Computed values

compound & symmetry & functional & highest polar longitudinal frequency [cm-1] \\
\hline
GaSi3C3N & Pm & r2SCAN meta-GGA & 972 \\